a-InGaZnO4 (low density, 5.53 g/cc), O atom (bonded to 2 In and 1 Ga; 3.81 Å from the defect) at interstitial H (charge +1; as a hydroxyl; nearest metals Ga at 2.3 Å, In at 2.8 Å, In at 2.9 Å, In at 3.2 Å and In at 3.3 Å) / r²SCAN (remark: such values missed their lab check; a learned potential made the glass) / ¹⁷O quadrupole coupling C_Q (eQV_zz/h) 6.03 MHz / quadrupolar asymmetry 0.41